First-principles data

- Ta3NbO6 (space group P-1), -2.4% uniaxial strain along [100]: r²SCAN reciprocal of the direction-averaged inverse hole effective mass 1.330 m_0, ΔE vs. the undeformed cell 6.748 meV per atom, tension-positive uniaxial stress -6.383 GPa
- WAlO4 (space group C2/m), +2.4% biaxial strain in the (001) plane: r²SCAN (remark: doubtful) reciprocal of the direction-averaged inverse hole effective mass 7.665 m_0
- TiSeO (space group P3₁): r²SCAN (remark: doubtful) reciprocal of the direction-averaged inverse hole effective mass 1.516 m_0
- beta-TeO2 (space group Pbca), -4.5% biaxial strain in the (001) plane: r2SCAN+D3(BJ) reciprocal of the direction-averaged inverse hole effective mass 0.786 m_0, avg. in-plane stress (+ = tension) -4.452 GPa
- potassium tetratitanate (space group C2/m): r2SCAN+D3(BJ) (remark: doubtful) reciprocal of the direction-averaged inverse hole effective mass 5.052 m_0
- PtSnHfSe₆ (space group R3): r2SCAN+D3(BJ) reciprocal of the direction-averaged inverse hole effective mass 0.560 m_0
- Pb₃Mg₂S₃Se₂ (space group Imm2): r²SCAN reciprocal of the direction-averaged inverse hole effective mass 0.266 m_0
- CuCNS (space group P6₃mc), uniaxial strain ε = -0.8% along [11̄00]: GGA-PBEsol reciprocal of the direction-averaged inverse hole effective mass 0.718 m_0, ΔE vs. the undeformed cell 0.147 meV per atom, tension-positive uniaxial stress -0.300 GPa
- ordered Cd₀.₆₂₅Hg₀.₃₇₅S (space group P3m1): GLLB-SC reciprocal of the direction-averaged inverse hole effective mass 0.345 m_0
- Ge₃Cl₂Br₄ (space group P3̄m1), +3.6% (0001) biaxial strain: r2SCAN+rVV10 reciprocal of the direction-averaged inverse hole effective mass 1.378 m_0, ΔE vs. the undeformed cell 10.43 meV per atom, avg. in-plane stress (+ = tension) 1.648 GPa
- MgSr₄Se₅ (space group I4/mmm): OFR2 reciprocal of the direction-averaged inverse hole effective mass 0.538 m_0
- CCl3F3Si (space group C2/m): BEEF-vdW reciprocal of the direction-averaged inverse hole effective mass 3.110 m_0
- tetragonal silver gallium disulfide, +3.6% (100) biaxial strain: mBEEF reciprocal of the direction-averaged inverse hole effective mass 0.658 m_0, median photon energy hν for optical transitions 6.043 eV, ΔE vs. the undeformed cell 14.75 meV per atom, avg. in-plane stress (+ = tension) 2.377 GPa
- C13H10N4O5 (space group C2), at 2 GPa: HISS (remark: doubtful) reciprocal of the direction-averaged inverse hole effective mass 2.416 m_0
- wurtzite LiBr (space group P63mc), at 1.5 GPa: optB88-vdW reciprocal of the direction-averaged inverse hole effective mass 1.051 m_0
- ScYNa₂Te₄ (space group P2/m): GGA-PBEsol reciprocal of the direction-averaged inverse hole effective mass 0.286 m_0, G_Hill 20.16 GPa, Young's modulus (Voigt–Reuss–Hill average) 50.42 GPa, Poisson's ratio (Hill) 0.250, longitudinal acoustic velocity (polycrystalline average) 3.524 km s⁻¹